First-principles data

Cu₂CdGeSe₂S₂ (space group C2) by HSE06 hybrid DFT => calculated lowest direct bandgap 1.20 eV, calculated band gap in the presence of spin-orbit coupling 1.19 eV
Tl₂RhW₃O₁₂ (space group C2/m) by HSE06 hybrid DFT => calculated lowest direct bandgap 1.54 eV
Na₂YIrO₆ (space group P2₁/c) by HSE06 hybrid DFT => calculated lowest direct bandgap 0.90 eV
K2VH2F8 (space group P21/c) by HSE06 hybrid DFT => calculated lowest direct bandgap 3.45 eV
Tl4OF2 (space group I-42m) by HSE06 hybrid DFT => calculated lowest direct bandgap 2.14 eV, calculated band gap in the presence of spin-orbit coupling 1.52 eV, calculated E_g^dir (with SOC) 2.05 eV
NpHfS₄ (space group C2/m) by HSE06 hybrid DFT => calculated lowest direct bandgap 2.48 eV
Sr₃MnBr₈ (space group C222) by HSE06 hybrid DFT => calculated lowest direct bandgap 4.94 eV
Ba2LuIrO6 (space group Fm-3m) by HSE06 hybrid DFT => calculated lowest direct bandgap 1.20 eV
Y2CdF8 (space group C2/m) by HSE06 hybrid DFT => calculated lowest direct bandgap 7.58 eV, calculated band gap in the presence of spin-orbit coupling 7.47 eV
SrAgIO₆ (space group P312) by HSE06 hybrid DFT => calculated lowest direct bandgap 1.90 eV, calculated band gap in the presence of spin-orbit coupling 1.83 eV
MgPH (space group C2) by HSE06 hybrid DFT => calculated lowest direct bandgap 3.28 eV, calculated band gap in the presence of spin-orbit coupling 2.85 eV
C₁₂H₁₇NO₃S (space group P-1) by HSE06 hybrid DFT => calculated lowest direct bandgap 4.94 eV, calculated band gap in the presence of spin-orbit coupling 4.93 eV
AcBiO₄ (space group I4₁/a) by r2SCAN meta-GGA => calculated lowest direct bandgap 1.65 eV, calculated band gap in the presence of spin-orbit coupling 1.62 eV
NaCaMnO₄ (space group Cmcm) by r2SCAN+U => calculated lowest direct bandgap 2.33 eV
NbHTeS (space group R3m) by HSE06 hybrid DFT => calculated lowest direct bandgap 2.20 eV, calculated band gap in the presence of spin-orbit coupling 1.49 eV, calculated E_g^dir (with SOC) 2.11 eV
Cs₅OBrCl₂ (space group Immm) by HSE06 hybrid DFT => calculated lowest direct bandgap 1.95 eV, calculated band gap in the presence of spin-orbit coupling 1.96 eV